{"formula": "CTiV", "sg": "P-3m1", "case": "superlattice period 4 + 4", "xc": "PET-MAD-S 1.6 (machine-learned potential)", "volume [Å³/atom]": 12}
{"formula": "RbWF6", "sg": "R-3", "xc": "DFT-HSE06", "remark": "without LO-TO splitting", "top optical phonon [cm-1]": 702}
{"formula": "MgCoSb", "sg": "F-43m", "xc": "DFT (LDA)", "elastic constant C44 [GPa]": 46.84, "Poisson's ratio (Hill average)": 0.297, "longitudinal speed of sound in a polycrystal [km/s]": 5.160, "transverse speed of sound in a polycrystal [km/s]": 2.774, "elastic Debye temperature [K]": 356.2}
{"formula": "SrIrZn2", "sg": "R3m", "case": "-4.5% biaxial strain parallel to (0001)", "xc": "SG4", "remark": "without LO-TO splitting", "top optical phonon [cm-1]": 292}
{"formula": "Ca4AsSbO", "sg": "I4mm", "case": "+1.6% (100) biaxial strain, out-of-plane dimension fixed", "xc": "DFT-r2SCAN", "energy relative to the unstrained cell [meV/atom]": 4.863, "mean in-plane stress, positive in tension [GPa]": 1.923}
{"formula": "CaTaVO6", "sg": "Cm", "xc": "HISS", "calculated band gap [eV]": 5.0}
{"formula": "TiO3", "sg": "R-3m", "xc": "MS-PBEl", "remark": "doubtful: the run may have ended in a false, metastable or unconverged electronic or spin state", "net moment [μB/atom]": 0.0}
{"formula": "SrOsRuO6", "sg": "P312", "xc": "DFT-PBEsol", "lowest optical phonon at the zone centre (negative if imaginary) [cm⁻¹]": 104.9}
{"formula": "Al2B3N5", "sg": "R3m", "case": "at 10 GPa", "xc": "PET-OMat-S (machine-learned potential)", "volume [Å³/atom]": 8}
{"formula": "SrCa3Te2S2", "sg": "Cmmm", "case": "+0.75% biaxial strain in the (001) plane", "xc": "PET-MAD-S 1.6 (machine-learned potential)", "volume [Å³/atom]": 29}
{"formula": "Sc2O2Se", "sg": "P-3m1", "xc": "PET-OMAD-S (machine-learned potential)", "shear modulus (Hill average) [GPa]": 72.03, "Young's modulus (Hill average) [GPa]": 183.2, "elastic constant C11 [GPa]": 219.7, "elastic constant C12 [GPa]": 93.96, "elastic constant C13 [GPa]": 88.07, "elastic constant C33 [GPa]": 224.0}
{"formula": "MgGaN", "sg": "P4/nmm", "xc": "r2SCAN+D4", "volume [Å³/atom]": 12}
{"formula": "W2Al2S5O3", "sg": "P1", "xc": "DFT-HSE06", "remark": "doubtful", "calculated band gap [eV]": 0.7}
{"formula": "ordered In0.125Ga0.875Sb", "sg": "R3m", "xc": "PET-OMat-S+D3(BJ) (machine-learned potential)", "elastic constant C44 [GPa]": 24.27, "Poisson's ratio (Hill average)": 0.261, "Vickers hardness (empirical estimate) [GPa]": 4.067, "longitudinal speed of sound in a polycrystal [km/s]": 3.877, "transverse speed of sound in a polycrystal [km/s]": 2.206, "elastic Debye temperature [K]": 236.1}
{"formula": "PbGe5", "sg": "P3m1", "xc": "OFR2", "density of states within about 0.2 eV of the Fermi level [states/eV per atom]": 0.112}
{"formula": "RuPtNiAl3", "sg": "P4mm", "xc": "DFT-HSE06", "calculated band gap [eV]": 0.0}